Computed values

When CrCuCoS4 (space group P222) is calculated with LDA (remark: doubtful), the energy of mixing from Cu2CrS4 and Co2CrS4 in the P-42m structure is 32.04 meV/atom.